Calculated properties

formula; space group; case; theory; remark; result
hexagonal lanthanum(III) oxide; -; O-site B, site 1a, local environment La: 6, O: 6, mean bond length at the site 2.94 Å; HSE; "r2SCAN misplaces the host's 4f levels; an unsure finite-size correction; the host's gap may be too narrow"; "trap level E_t − E_v (5+/3+) 3.52 eV; trap depth E_c − E_t (5+/3+) 1.75 eV"
diamond cubic Si; Fd-3m; interstitial Cd, net spin 1 μB at charge +1 and 0 μB at charge 0, in a metastable form at charge +1; DD-r²SCAN; one charge is never the lowest (negative U); "trap level E_t − E_v (+/0) 0.07 eV; trap depth E_c − E_t (+/0) 1.08 eV"
YAG (yttrium aluminum garnet); Ia-3d; Ru interstitial; r²SCAN with HSE06 band edges; "a lower state may be missing; less sure for a partly filled d or f shell; an unsure finite-size correction; the host's gap may be too narrow"; "trap level E_t − E_v (5+/4+) 0.92 eV; trap depth E_c − E_t (5+/4+) 5.34 eV; trap level E_t − E_v (4+/3+) 1.44 eV; trap depth E_c − E_t (4+/3+) 4.81 eV; trap level E_t − E_v (3+/2+) 2.54 eV; trap depth E_c − E_t (3+/2+) 3.71 eV"
ferroelectric LN; -; Si interstitial; HSE; "a lower state may be missing; the guest may have taken a host atom's site; the host's gap is unsure; this method missed its lab check"; "trap level E_t − E_v (4+/2+) 4.13 eV; trap depth E_c − E_t (4+/2+) 1.10 eV"
2H-molybdenum(IV) telluride; P63/mmc; Mo-site Si; r²SCAN+rVV10 with HSE06 band edges; a charge may not be stable; "trap level E_t − E_v (+/0) 0.33 eV; trap depth E_c − E_t (+/0) 0.86 eV; trap level E_t − E_v (-/2-) 1.09 eV; trap depth E_c − E_t (-/2-) 0.10 eV"
cubic diamond (carbon); -; Gd on a lattice site; HSE; "not converged with the cell's size; the host's gap may be too narrow; not checked against measurements; 4f levels left out"; "trap level E_t − E_v (2+/+) 0.30 eV; trap depth E_c − E_t (2+/+) 4.99 eV; trap level E_t − E_v (+/0) 1.12 eV; trap depth E_c − E_t (+/0) 4.18 eV; trap level E_t − E_v (0/-) 2.28 eV; trap depth E_c − E_t (0/-) 3.01 eV"
corundum (aluminium oxide); -; C interstitial, total spin moment of 1 μB in the -1 charge state and 0 μB in the -2 charge state; HISS; this method missed its lab check; "trap level E_t − E_v (-/2-) 6.14 eV; trap depth E_c − E_t (-/2-) 3.31 eV"
ZnInGaO4; R3m; Er on In's site; DD-RSH-CAM; "not converged with the cell's size; the carriers may be the host's own; a charge may not be stable; the host's gap may be too wide; 4f levels left out"; "trap level E_t − E_v (2+/+) 0.84 eV; trap depth E_c − E_t (2+/+) 3.63 eV; trap level E_t − E_v (+/0) 1.10 eV; trap depth E_c − E_t (+/0) 3.36 eV"
α-trisilicon tetranitride; -; P interstitial; r²SCAN with HSE06 band edges; "a lower state may be missing; the host's gap may be too narrow"; "trap level E_t − E_v (-/3-) 4.93 eV; trap depth E_c − E_t (-/3-) 1.20 eV"
alpha-aluminum trifluoride; R-3c; Al-site Y; DD-RSH-CAM; the host's gap may be too wide; "trap level E_t − E_v (+/0) 3.38 eV; trap depth E_c − E_t (+/0) 12.14 eV"
NH2_S defect in free-standing single-layer 2H-MoS2; -; -; HSE; "a charge is only barely stable; such values missed their lab check"; "trap level E_t − E_v (0/-) 2.21 eV; trap depth E_c − E_t (0/-) 0.01 eV; vacuum-referenced (0/-1) charge transition level -4.16 eV"
c-indium sesquioxide; -; In-site Ni, site 8a, first coordination shell 6 × O, average site–O distance 2.18 Å; DD-RSH-CAM; "less sure for a partly filled d or f shell; the host's gap may be too wide; this method missed its lab check"; "trap level E_t − E_v (+/0) 0.58 eV; trap depth E_c − E_t (+/0) 3.10 eV; trap level E_t − E_v (0/-) 1.85 eV; trap depth E_c − E_t (0/-) 1.83 eV"
free-standing 1T-SnSe2 ML with O2 in place of one Se atom; -; -; rev-vdW-DF2; "one charge is never the lowest in HSE06 (negative U); such values missed their lab check"; "trap level E_t − E_v (+/0) -0.20 eV; trap depth E_c − E_t (+/0) 0.91 eV; vacuum-referenced (+1/0) charge transition level -6.38 eV"
germanium; -; Ag on a lattice site, total spin moment of 1 μB in the -2 charge state and 0 μB in the -3 charge state; HSE; -; "trap level E_t − E_v (2-/3-) 0.77 eV; trap depth E_c − E_t (2-/3-) 0.02 eV"
monoclinic hafnium dioxide; P21/c; native Hf interstitial, total spin moment of 1 μB in the +1 charge state and 0 μB in the 0 charge state, with a metastable structure in the +1 charge state; r²SCAN; this method missed its lab check; "trap level E_t − E_v (+/0) 3.82 eV; trap depth E_c − E_t (+/0) 0.76 eV"
zinc-blende SiGe; F-43m; interstitial Zn, an ordered alloy, net spin 0 μB at charge +2 and 1 μB at charge +1; HISS; this method missed its lab check; "trap level E_t − E_v (2+/+) 0.33 eV; trap depth E_c − E_t (2+/+) 1.02 eV"
substitutional nitrogen impurity (N_O) in an amorphous oxide of In and Ga in the atomic ratio 1:2; -; first coordination shell of the O site before defect formation: Ga 1.85 Å, In 2.12 Å, In 2.19 Å, Ga 2.21 Å; r²SCAN; "a learned potential made the glass; not checked against measurements, and a related check on crystals missed; one site in one model"; trap level E_t − E_v (+/-) 0.62 eV
hexagonal cadmium(II) sulfide; -; S-site Ge; r²SCAN+rVV10 with HSE06 band edges; -; "trap level E_t − E_v (0/-) 1.64 eV; trap depth E_c − E_t (0/-) 0.59 eV"
rutile SnO2; P42/mnm; interstitial Mo; DD-RSH-CAM; "a lower state may be missing; less sure for a partly filled d or f shell; a charge may not be stable; the host's gap may be too wide; the guest may have taken a host atom's site; this method missed its lab check"; "trap level E_t − E_v (5+/4+) 2.01 eV; trap depth E_c − E_t (5+/4+) 2.13 eV; trap level E_t − E_v (4+/3+) 2.01 eV; trap depth E_c − E_t (4+/3+) 2.13 eV"
interstitial O in amorphous In-Ga oxide (In:Ga = 3:1); -; at a site where it rests at charge 0 as a peroxide ion, with O bonded to In at 2.16 Å, In at 2.25 Å, In at 2.45 Å, and O bonded to Ga at 2.01 Å, In at 2.10 Å; HSE06 (relaxed in HSE06); "a learned potential made the glass; not checked against measurements, and a related check on crystals missed; one site in one model"; trap level E_t − E_v (0/2-) 1.81 eV
wurtzite AlN; P63mc; Mo on Al's site; HSE; "less sure for a partly filled d or f shell; the host's gap may be too narrow"; "trap level E_t − E_v (3+/2+) 1.04 eV; trap depth E_c − E_t (3+/2+) 4.56 eV; trap level E_t − E_v (2+/+) 1.62 eV; trap depth E_c − E_t (2+/+) 3.98 eV; trap level E_t − E_v (+/0) 3.76 eV; trap depth E_c − E_t (+/0) 1.84 eV"
W-substitutional N in freestanding ML WSi2N4; -; -; r²SCAN+rVV10; such values missed their lab check; "trap level E_t − E_v (-/2-) 2.28 eV; trap depth E_c − E_t (-/2-) -0.03 eV; vacuum-referenced (-1/-2) charge transition level -2.94 eV"
tetraboron carbide; Cm; Ni interstitial; DD-RSH-CAM; "a lower state may be missing; less sure for a partly filled d or f shell; this method missed its lab check"; "trap level E_t − E_v (2+/+) 0.77 eV; trap depth E_c − E_t (2+/+) 3.25 eV; trap level E_t − E_v (+/0) 2.10 eV; trap depth E_c − E_t (+/0) 1.92 eV; trap level E_t − E_v (0/3-) 3.70 eV; trap depth E_c − E_t (0/3-) 0.32 eV"
anatase TiO2; I41/amd; Br on O's site; DD-RSH-CAM; this method missed its lab check; "trap level E_t − E_v (5+/3+) 1.96 eV; trap depth E_c − E_t (5+/3+) 2.70 eV; trap level E_t − E_v (3+/+) 2.13 eV; trap depth E_c − E_t (3+/+) 2.53 eV; trap level E_t − E_v (+/0) 4.34 eV; trap depth E_c − E_t (+/0) 0.32 eV"
interstitial C inside the layer in free-standing monolayer 2H-WS2; -; -; r²SCAN+rVV10+SOC; "the same atoms are lower as another defect; such values missed their lab check"; "trap level E_t − E_v (2+/0) -0.21 eV; trap depth E_c − E_t (2+/0) 1.93 eV; vacuum-referenced (+2/0) charge transition level -5.94 eV"
one excess Zn atom in hydrogenated a-SiCN at 21 at.% H; -; averaged over the lowest-energy site in each cell; PBEsol on r²SCAN geometries; "not checked against measurements; the glass is a bond-switching model; the guest binds to a flaw of the glass in some cells"; trap level E_t − E_v (2+/0) 0.50 eV
tetragonal zirconium oxide; -; Zr-site vanadium; HSE; "less sure for a partly filled d or f shell; a charge may not be stable; the host's gap may be too narrow; this method missed its lab check"; "trap level E_t − E_v (+/0) 2.71 eV; trap depth E_c − E_t (+/0) 3.03 eV; trap level E_t − E_v (0/-) 2.89 eV; trap depth E_c − E_t (0/-) 2.85 eV"
GeSi3; P-4m2; Ge-site Cu, ordered phase of the alloy; HSE; "less sure for a partly filled d or f shell; a charge may not be stable; this method missed its lab check"; "trap level E_t − E_v (-/2-) 0.83 eV; trap depth E_c − E_t (-/2-) 0.09 eV"
In-substitutional P in freestanding ML InSe; -; -; dielectric-dependent range-separated hybrid r²SCAN; such values missed their lab check; "trap level E_t − E_v (0/-) 2.87 eV; trap depth E_c − E_t (0/-) 0.31 eV; vacuum-referenced (0/-1) charge transition level -4.08 eV"
rhombohedral barium titanium oxide; R3m; Ba-site Fe; DD-RSH-CAM; "less sure for a partly filled d or f shell; this method missed its lab check"; "trap level E_t − E_v (2+/+) 0.85 eV; trap depth E_c − E_t (2+/+) 4.45 eV; trap level E_t − E_v (+/0) 2.87 eV; trap depth E_c − E_t (+/0) 2.43 eV"
ceria (cerium(IV) oxide); -; As interstitial; HSE; "a lower state may be missing; r2SCAN misplaces the host's 4f levels; an unsure finite-size correction; the host's gap may be too narrow; this method missed its lab check"; "trap level E_t − E_v (5+/3+) 1.74 eV; trap depth E_c − E_t (5+/3+) 1.89 eV"
C-doped Janus 2H-MoSSe monolayer, C on the S sublattice, free-standing; -; -; r²SCAN+rVV10+SOC; such values missed their lab check; "trap level E_t − E_v (+/0) -0.32 eV; trap depth E_c − E_t (+/0) 1.92 eV; vacuum-referenced (+1/0) charge transition level -6.13 eV; trap level E_t − E_v (0/-) 1.22 eV; trap depth E_c − E_t (0/-) 0.38 eV; vacuum-referenced (0/-1) charge transition level -4.60 eV"